{"compound": "Cu₃Ni₄Ti", "space_group": "I4/mmm", "method": "EAM (force field)", "average volume per atom [Å3/atom]": 11.9}
{"compound": "AuTi₃N", "space_group": "Pm-3m", "system": "V(N)×, supercell of 35 atoms", "method": "r2SCAN meta-GGA", "density of states N(E) averaged over approximately E_F ± 0.4 eV [states/eV per atom]": 0.708, "spin polarization ratio near the Fermi energy [%]": 27.47, "total spin moment m_s of the cell [μ_B]": 8.241, "largest single-site spin moment (m_max) [μ_B]": 0.683}
{"compound": "NaHf2N3", "space_group": "P-3m1", "system": "Ag substituting for Na, 1 in 4", "method": "PET-OMAD-S (machine-learned potential)", "substitutional energy [eV]": 2.26}
{"compound": "CdBeSe₂", "space_group": "I-42d", "system": "(110) surface, 4.0 Å thick film", "method": "HSE06 hybrid DFT", "mean nearest-neighbor separation [Å]": 2.254, "film thickness (nucleus to nucleus) [Å]": 2.881, "shortest interatomic distance d_min [Å]": 2.137}
{"compound": "fluorite PaO₂", "system": "(110) surface, 7.6 Å thick film", "method": "PET-OMat-S (machine-learned potential)", "γ_surf [J m⁻²]": 1.08}
{"compound": "HgBeS₂", "space_group": "Pmn2₁", "system": "(010) surface, 7.6 Å thick film", "method": "DFT (PBEsol)", "ionisation energy [eV]": 5.46}
{"compound": "Cu3Au-type Ni₃Pt", "system": "Mo(Pt), substitution level 1/8", "method": "DFT (PBEsol)", "substitutional energy [eV]": 0.06}
{"compound": "Ag₅MgCa", "space_group": "I-4m2", "method": "r2SCAN meta-GGA", "average volume per atom [Å3/atom]": 19.8}
{"compound": "Ni₇Pd₃", "space_group": "C2/m", "system": "(100) surface, 12.7 Å thick film", "method": "DFT (PBEsol)", "density of states N(E) averaged over approximately E_F ± 0.2 eV [states/eV per atom]": 1.682, "spin polarization ratio near the Fermi energy [%]": -79.19, "largest single-site spin moment (m_max) [μ_B]": 0.854}
{"compound": "ZnMg₃Cu₄Au", "space_group": "Fmm2", "method": "SevenNet-l3i5 (machine-learned potential)", "compression modulus [GPa]": 86}
{"compound": "Bi₂CaO₄", "space_group": "R-3m", "system": "nanosheet, 1-layer", "method": "rev-vdW-DF2", "cleaving energy [J m⁻²]": 0.23}
{"compound": "GeSi₃", "space_group": "Pmmn", "system": "Si(Ge)×, supercell of 32 atoms", "method": "DSH", "theoretical largest energy gap near the Fermi level [eV]": 1.124, "theoretical energy of the lowest unoccupied state relative to the highest occupied state [eV]": 1.124}
{"compound": "ScRhAu2", "space_group": "P4/mmm", "system": "neutral Rh vacancy, 32-atom cell", "method": "r2SCAN meta-GGA", "density of states N(E) averaged over approximately E_F ± 0.4 eV [states/eV per atom]": 0.334}
{"compound": "W₃Nb₄", "system": "(0001) surface slab, approx. thickness: 13 Å, orientation: {111} (parent cubic basis), substitution: Cr for outermost W", "method": "r2SCAN meta-GGA", "remark": "doubtful", "density of states N(E) averaged over approximately E_F ± 0.2 eV [states/eV per atom]": 0.881}
{"compound": "AlIr₃V₂", "space_group": "P4/mmm", "system": "Sn(Al), substitution level 1/4", "method": "r²SCAN+SOC", "substitutional energy [eV]": 2.62}
{"compound": "CoBa₂B₂O₆", "space_group": "C2/m", "system": "(100) surface, 4.2 Å thick film", "method": "PBEsol+DMFT", "remark": "not the ground state", "largest long-lived d-shell local moment in the paramagnetic state [μ_B]": 2.882, "maximum short-time (τ = 0) d-shell moment [μ_B]": 2.911}